| compound | space group | case | theory | V/N [Å3/atom] |
|---|---|---|---|---|
| Ir7RhNi2 | No. 156 | +3% [0001] uniaxial strain | r2SCAN meta-GGA | 13.7 |